DFT results

With DFT-PBEsol, we obtain for an atomically thin sheet of PbBi2Se4 (ΔL/L_0 = +3% along the in-plane direction orthogonal to a shortest lattice vector, other dimensions clamped) an ionization energy of 5.91 eV. With hybrid DFT (HSE06), we obtain for an atomically thin sheet of Sb2S3 an ionization energy of 6.05 eV. Calculations on an atomically thin sheet of InTe (lattice parameters set to InSe values) with DFT-PBEsol yield an ionization energy of 4.96 eV. Calculations on an atomically thin sheet of ZrSnS4 (lattice parameters set to ZrSnSe4 values) with DFT (r2SCAN) yield an ionization energy of 7.04 eV. Calculations on an atomically thin sheet of TlI with DFT (r2SCAN) yield an ionization energy of 5.48 eV. With DFT (LDA), we obtain for an atomically thin sheet of Sb2Se2Te (-1.6% in-plane biaxial strain) (remark: doubtful) an ionization energy of 5.42 eV. Calculations on an atomically thin sheet of TiMo3Se4Te4 (lattice parameters set to Hf3TiSe4Te4 values) with DFT-PBE (remark: doubtful) yield an ionization energy of 5.11 eV. Calculations on an atomically thin sheet of InAsS4 (+4% in-plane biaxial strain) with r2SCAN+D3(BJ) yield an ionization energy of 6.59 eV.